First-principles data

With TASK on r²SCAN geometries, we obtain for Zn2SnO4 (P4122) with W on 6.25% of the Sn sites (7.7×10²⁰ cm⁻³) (periodic array of neutral dopants, at the undoped r2SCAN lattice, no spin-orbit coupling) (remark: not checked against measurements; dopant states pin the Fermi level, so the carrier count is an estimate) a mean energy of the minority-spin W d level in the conduction band above the valence band edge of 5.28 eV, a minority-spin W d conduction-band level bottom above the VBM of 4.97 eV, a top of the spin-minority W d states lying in the conduction band relative to the valence band maximum of 5.62 eV, a degree of filling of the minority-spin tungsten d impurity level lying in the conduction band of 0.0 % and a share on W of the minority-spin W d level in the conduction band of 50 %. Calculations on Zn$_{2}$SnO$_{4}$ (P$_{4122}$) doped with W on 3.12% of the Zn sites (7.7×10²⁰ cm⁻³) (periodic array of neutral dopants, site beside 6 O, at the undoped r2SCAN lattice, site symmetry 2, no spin-orbit coupling) with LAK on r²SCAN geometries (remark: not checked against measurements) yield a mean energy of the minority-spin W d level in the conduction band above the valence band edge of 5.70 eV, a minority-spin W d conduction-band level bottom above the VBM of 5.28 eV, a top of the spin-minority W d states lying in the conduction band relative to the valence band maximum of 6.07 eV, a degree of filling of the minority-spin tungsten d impurity level lying in the conduction band of 0.0 % and a share on W of the minority-spin W d level in the conduction band of 38 %.